Computed values

Calculations on a full inhibitor layer of methoxytrimethylsilane (bound by SiMe3(OMe) + H* → SiC3H9* + CH4O) on model SiOCH: methylated a-SiO₂, 2.8 Si-CH₃ nm⁻², 1.4 OH nm⁻² (surface cell area 1.45 nm², 0.7 molecules nm⁻²) with r2SCAN+rVV10 (remark: another form might fill its gaps; one patch of a glass that a learned potential made; the slab may have a lower form; this layer may not form) yield a mean Si-O bond length to the surface of 1.66 Å, an average Bader charge on each molecule's largest adsorbed fragment of 0.87 e and a supercell dipole moment change from the uninhibited surface, positive when the positive end points to the vacuum of 0.18 e Å.
With r2SCAN+rVV10, we obtain for a full inhibitor layer of hexamethyldisilazane (bound by SiMe3(NHSiMe3) + H* → SiC3H9* + SiC3H11N) on amorphous Al2O3 with 7.2 OH per nm² (1.11 nm² cell, 2.7 molecules per nm²) (remark: one patch of a glass that a learned potential made; the slab has a lower form; this layer may not form) a mean Si-O bond length to the surface of 1.64 Å, an average Bader charge on each molecule's largest adsorbed fragment of 0.84 e and a supercell dipole moment change from the uninhibited surface, positive when the positive end points to the vacuum of -0.03 e Å.